DFT results

[GGA-PBEsol] Cd4ZnSe4S (P1): V/N = 26.2 Å3/atom
[r²SCAN] Ca2CuAu (Cmmm): V/N = 22.8 Å3/atom
[GGA-PBEsol] K2YScTe8 (P422): V/N = 32.1 Å3/atom
[HSE] Ag4Au4Ga2Sb (C2/m): V/N = 18.2 Å3/atom
[GGA-PBEsol] Mg2HgZnS4 (I-42m): V/N = 22.3 Å3/atom
[PET-OMat-S (machine-learned potential)] ScZr3N4 (Pm-3m): V/N = 12.0 Å3/atom
[GFN1-xTB (tight binding)] PbBi2TeSe3 (P2/m): V/N = 26.9 Å3/atom
[GGA-PBEsol] ordered Bi2Se0.5Te2.5 (Imm2): V/N = 31.5 Å3/atom
[MACE-MPA-0 (machine-learned potential)] In2CoNiSb2 (R3m): V/N = 20.3 Å3/atom
[HSE] In4AlP3As2 (Imm2): V/N = 25.5 Å3/atom
[r²SCAN] AgCu4Zn5 (P4/mmm): V/N = 13.1 Å3/atom
[r²SCAN] ordered Ta0.5Nb1.5Ru (Amm2): V/N = 16.5 Å3/atom
[GGA-PBEsol] Ru3Pd3Al4Ga2 (C2/m): V/N = 13.7 Å3/atom
[GGA-PBEsol] MgY2ZnCd3 (Cm): V/N = 22.4 Å3/atom
[BLYP] Ru2SnPb3 (Fmm2): V/N = 24.0 Å3/atom
[PET-OMAD-S (machine-learned potential)] Cu2ZrTeS2 (C2/m): V/N = 19.7 Å3/atom
[PET-OMat-S (machine-learned potential)] Zr8MoWGe6 (I-42m): V/N = 18.6 Å3/atom
[MACE-MPA-0+D3(BJ) (machine-learned potential)] YBiO2I2 (P4mm): V/N = 24.0 Å3/atom
[GGA-PBEsol] Ti4WN5 (Fmmm): V/N = 9.5 Å3/atom
[r²SCAN] CsClF6 (R-3): V/N = 17.2 Å3/atom
[SevenNet-0 (machine-learned potential)] Au2Ag2SnBi (I4mm): V/N = 22.2 Å3/atom
[r²SCAN] Cs2GeF2Cl4 (I4/mmm): V/N = 28.2 Å3/atom
[r2SCAN+SOC] HfTi2Ga2 (P4/mbm): V/N = 17.1 Å3/atom
[MACE-MPA-0 (machine-learned potential)] SrCo2Ga2 (P4/nmm): V/N = 17.8 Å3/atom
[HSE] Li4SO3H4 (Pm): V/N = 9.6 Å3/atom
[PET-MAD-S 1.6 (machine-learned potential)] Pt3Pd2Ga (C2/m): V/N = 15.0 Å3/atom
[EAM (force field)] Pt5Au (P4/mmm): V/N = 16.0 Å3/atom
[MACE-MPA-0 (machine-learned potential)] Hf5Cr3Zn4N4 (Cm) (remark: doubtful: the cells may differ in a second way, such as a distortion that only some of them made, so their differences needn't come from the stated change): V/N = 13.8 Å3/atom
[GGA-PBEsol] ordered Si0.5Ge0.5 (P21/m): V/N = 21.3 Å3/atom
[r²SCAN] TiVO4 (Imm2): V/N = 11.2 Å3/atom
[r2SCANh] CaMg2SbAs (P3m1): V/N = 25.8 Å3/atom
[GGA-PBEsol] YPtZnAl2 (I4mm): V/N = 18.2 Å3/atom